We ran DFT (r2SCAN) on monoclinic CmB3O6 [C2/c] and found that its ⟨q_Bader⟩(Cm) is 2.27 e, its mean Bader effective charge Q_B of B is 2.44 e and its mean Bader effective charge Q_B of O is -1.60 e.
We ran DFT (r2SCAN) on rhombohedral SrTh(CN2)3 [R3] and found that its mean Bader effective charge Q_B of Sr is 1.65 e, its mean Bader effective charge Q_B of Th is 2.74 e, its mean Bader effective charge Q_B of C is 1.80 e and its mean Bader effective charge Q_B of N is -1.63 e.
When monoclinic MgHfAu4 [C2/m] is calculated with DFT (r2SCAN), the mean Bader effective charge Q_B of Mg is 1.65 e, the mean Bader effective charge Q_B of Hf is 1.92 e and the mean Bader effective charge Q_B of Au is -0.89 e.
When Sr2ZnBiSb [Cmc21] is calculated with r²SCAN+rVV10, the mean Bader effective charge Q_B of Sr is 1.39 e, the mean Bader effective charge Q_B of Zn is 0.13 e, the mean Bader effective charge Q_B of Bi is -1.44 e and the mean Bader effective charge Q_B of Sb is -1.47 e.